Within vdW-DF, Pb$_{3}$Zn$_{2}$Se$_{5}$ (space group R3m, no. 160) (+2% biaxial strain in the (0001) plane, other dimensions held) is found to have a theoretical band gap of 0.98 eV.